compound & symmetry & theory & remark & result & experiment \\
\hline
Pb4Au3CuLa2 & P-4m2, No. 115 & r²SCAN & - & crystallographic density D_x 11.33 g/cm3; mean nearest-neighbour (NN) spacing 2.913 Å; lattice parameter a 4.703 Å; c lattice constant 11.66 Å; mean distance between the Pb site and its first-shell neighbors 2.813 Å & - \\
Ca4K4AsP3 & P-1, No. 2 & HSE06 & - & crystallographic density D_x 2.094 g/cm3; mean nearest-neighbour (NN) spacing 3.007 Å; lattice parameter a 9.069 Å; b lattice parameter 9.082 Å; c lattice constant 10.10 Å & - \\
ordered MgW0.5Mo0.5 & P4mm, No. 99 & r²SCAN & - & crystallographic density D_x 7.465 g/cm3; mean nearest-neighbour (NN) spacing 2.780 Å; lattice parameter a 3.271 Å; c lattice constant 6.827 Å; mean bond length between the Mg site and its 13 nearest neighbours 3.081 Å & - \\
Sc2GaB2P4N & Imm2, No. 44 & r²SCAN & - & crystallographic density D_x 3.264 g/cm3; mean nearest-neighbour (NN) spacing 2.081 Å; lattice parameter a 3.282 Å; b lattice parameter 24.28 Å; c lattice constant 4.075 Å; mean bond length between the Sc site and its 4 nearest neighbours 2.618 Å & - \\
PbGeSi4N8 & Pm, No. 6 & r²SCAN & - & crystallographic density D_x 5.095 g/cm3; mean nearest-neighbour (NN) spacing 1.769 Å; lattice parameter a 7.794 Å; b lattice parameter 3.025 Å; c lattice constant 7.979 Å; angle between the a and c axes of the conventional cell 119.1 deg & - \\
Sn3Te4 & R-3m, No. 166 & r2SCAN+rVV10 & - & crystallographic density D_x 6.250 g/cm3; mean nearest-neighbour (NN) spacing 2.938 Å; lattice parameter a 4.197 Å; c lattice constant 45.28 Å; mean bond length between the Sn site and its 6 nearest neighbours 3.054 Å & - \\
MgCd3Te4 & P-4m2 & PBEsol & - & crystallographic density D_x 5.322 g/cm3; mean nearest-neighbour (NN) spacing 2.802 Å; lattice parameter a 4.588 Å; c lattice constant 12.92 Å; mean bond length between the Cd site and its 4 nearest neighbours 2.812 Å & - \\
Cu8V & I4/mmm, No. 139 & r²SCAN & not the ground state & crystallographic density D_x 8.659 g/cm3; mean nearest-neighbour (NN) spacing 2.511 Å; lattice parameter a 7.615 Å; c lattice constant 3.699 Å; mean bond length between the Cu site and its 12 nearest neighbours 2.562 Å & - \\
BaCu2Bi4 & Cmmm & r2SCAN+D3(BJ) & - & crystallographic density D_x 9.357 g/cm3; mean nearest-neighbour (NN) spacing 2.851 Å; lattice parameter a 4.622 Å; b lattice parameter 18.31 Å; c lattice constant 4.615 Å; mean bond length between the Cu site and its 5 nearest neighbours 2.784 Å & - \\
Pb5Ge3O8 & I4mm, No. 107 & r²SCAN & - & crystallographic density D_x 8.071 g/cm3; mean nearest-neighbour (NN) spacing 2.116 Å; lattice parameter a 7.621 Å; c lattice constant 9.792 Å; mean bond length between the Ge site and its 4 nearest neighbours 2.056 Å & - \\
VNiGe & P-6m2 & r²SCAN & - & crystallographic density D_x 7.976 g/cm3; mean nearest-neighbour (NN) spacing 2.438 Å; lattice parameter a 4.008 Å; c lattice constant 2.727 Å; closest interatomic contact involving nickel 2.314 Å & - \\
Al3Ni2 & I4/mmm, No. 139 & r²SCAN & - & crystallographic density D_x 5.284 g/cm3; mean nearest-neighbour (NN) spacing 2.459 Å; lattice parameter a 2.970 Å; c lattice constant 14.13 Å; mean bond length between the Ni site and its 8 nearest neighbours 2.494 Å & Al3Ni2 (P-3m1): density = 4.787 g/cm³ (X-ray) \\
LiGaCl4 & I-4 & HSE06 & - & crystallographic density D_x 2.062 g/cm3 & - \\
RuPdF6 & P312, No. 149 & r²SCAN & - & crystallographic density D_x 5.273 g/cm3; mean nearest-neighbour (NN) spacing 1.961 Å; lattice parameter a 4.943 Å; c lattice constant 4.784 Å; mean bond length between the Pd site and its 6 nearest neighbours 2.152 Å & - \\
Ca2SbPO6 & Cmcm, No. 63 & r²SCAN & - & crystallographic density D_x 3.598 g/cm3; mean nearest-neighbour (NN) spacing 1.835 Å; lattice parameter a 8.870 Å; b lattice parameter 12.62 Å; c lattice constant 5.426 Å; mean bond length between the Ca site and its 5 nearest neighbours 2.321 Å & - \\
Ca2MgNi4Ga3 & P-4m2 & r²SCAN & - & crystallographic density D_x 5.383 g/cm3; mean nearest-neighbour (NN) spacing 2.545 Å; lattice parameter a 4.148 Å; c lattice constant 9.832 Å; mean distance between the Ga site and its first-shell neighbors 2.409 Å & - \\